Compound  Case  Theory  Remark  Result
bare m-ZrO2(-111) surface  Si atom (in Cl4Si2; bonded to 2 Cl and Si, and to O of the surface; one of 2 alike) of reacted Si2Cl6 (split into Cl4Si2 (on O and Zr) and 2 × Cl (on Zr)), at a coverage of 0.75/nm²  r²SCAN ΔSCF on r²SCAN+rVV10 geometries  its lab check passed, but had no case like this; other products may be lower  Si 2p3/2 XPS binding energy referred to the vacuum level of the surface before adsorption and calibrated to a single measured peak 107.80 eV
a-Si3N4 with 4.3 F/nm² and 4.3 NH/nm²  reaction Hf(NMe2)4 → Hf(NMe2)3* + NMe2* (opening one of the surface's Si-N bonds; Hf(NMe2)4 = tetrakis(dimethylamido)hafnium), 1.16 nm² supercell, gas pressure 10 Pa  transition-state theory on rev-vdW-DF2//r²SCAN+rVV10  this method missed its lab check on sticking probabilities; crowded by its periodic images; its edge-sharing tetrahedra may be unusually reactive; one patch of a glass that a learned potential made; the saddle may be that of another motion; the slab has a lower form  base-10 logarithm of the unimolecular rate constant from the adsorbed state in s⁻¹ at 250 °C 9.0
C2H4(ads) on TiN(111) with NH termination, one NH on every next nitrogen lattice site  undissociated, 1.08 molecules/nm²  vdW-DF2  not checked against measurements; an idealized termination  adsorption energy, negative when adsorption is favourable -0.21 eV
magnesium oxide (MgO)  nickel interstitial, in the lowest-energy configuration along its migration path  DFT (PBEsol)  not checked against measurements  relaxation volume in charge state 0 23.5 Å3